Compound; System; Functional; Remark; Result
Cl substitution for Al at the coincidence-lattice interface between NiAl(110) and O-terminated α-quartz SiO2(0001); solute substitution for Al at a distance of 0.8 Å from the interface plane, one solute per 1.74 nm², 15:8 surface-cell coincidence, 30° rotation, strain on SiO2 2.9% and 0.8%; DFT-r2SCAN; "not checked against measurements; an idealized interface, with no sites tried inside the SiO2; the partner has distorted; the solute has traded sites with a host atom; the solute relaxes over 1 Å off that site"; segregation energy from a substitutional site in bulk NiAl (negative if bound) -4.68 eV
Mn-for-Ni substitution at the Σ5 (310)[001] symmetric tilt grain boundary in NiAl of CsCl type; area per solute atom of 0.78 nm²; RPBE; not checked against measurements; segregation energy from a substitutional site in bulk NiAl (negative if bound) (most stable site) -0.50 eV
S substituting for Ni at the coincidence interface of NiAl(110) with bcc Ta(110); substituting on the most compressed Ni site, one solute atom per 0.70 nm², matched at 2:3 surface cells, rotated by 0°, Ta strained by 0.1% and 0.1%; DFT-r2SCAN; "not checked against measurements; an idealized interface, with no sites tried inside the Ta"; segregation energy from a substitutional site in bulk NiAl (negative if bound) 0.11 eV
S in place of Al at the NiAl(110) / TaN(0001) (WC-type, Ta-terminated) coincidence interface; solute substitution for Al at a distance of 0.8 Å from the interface plane, one solute per 1.51 nm², 13:20 surface-cell coincidence, 16.1° rotation, strain on TaN 1.5% and -0.6%; DFT-r2SCAN; "not checked against measurements; an idealized interface, with no sites tried inside the TaN"; segregation energy from a substitutional site in bulk NiAl (negative if bound) -1.80 eV